DFT results

r2SCAN+U gives orthorhombic perovskite SrUO3 a conduction-band effective mass of 2.20 m_e.
r2SCAN+rVV10 predicts that BaSrZnTe3 (space group Pnma, orthorhombic) has a conduction-band effective mass of 0.41 m_e.